Computed values

1. CrGeSbO6 (P42nm, No. 102): HSE06 energy of formation -1.79 eV per atom
2. K2Ga3 (I4/mmm, No. 139): r2SCAN+rVV10 energy of formation -0.23 eV per atom
3. Ti3WC4 (001) surface (I4/mmm, No. 139): the study of adsorption in BEEF-vdW (on RPBE's structures) spread of the adsorption energy of H over BEEF-vdW's ensemble 0.11 eV, spread of the adsorption energy of OH over BEEF-vdW's ensemble 0.24 eV, spread of the adsorption energy of H less that of OH over BEEF-vdW's ensemble 0.30 eV
4. NdIr2Al2 (P4/nmm): r²SCAN density 10.49 g/cm³, energy above competing phases -13 meV/atom, states at Fermi level 0.42 per eV per atom
5. Li4TaNb3O12 (R3, No. 146): HSE06 volume 10.5 Å³ per atom
6. CaHoV2O6 (Pc): r2SCAN+U energy of a vacancy of O in a face 4.48 eV
7. lithium fluorosulfonate (C2/m, No. 12): the RPA on parting layers (on PBEsol's orbitals, with r2SCAN+rVV10's spacing and relaxation) exfoliation energy by the RPA 7.3 meV/Å²
8. Pb23GeO24 (010) surface (Amm2, No. 38): r2SCAN+rVV10 surface energy 0.71 J/m²
9. In11CrMo12O48 (Cmmm, No. 65): r2SCAN+U density 6.26 g/cm³, energy above competing phases 11 meV/atom
10. Au3SnP7 (001) surface (P21/m, No. 11): r2SCAN+rVV10 semilocal electron affinity 4.51 eV, semilocal ionisation energy 4.61 eV
11. HgCd2Te2Se (Cmc21): HSE06 computed band gap 1.01 eV
12. RbCeCuTe4 (001) surface (P4/nmm, No. 129): r2SCAN+rVV10 surface energy 0.39 J/m²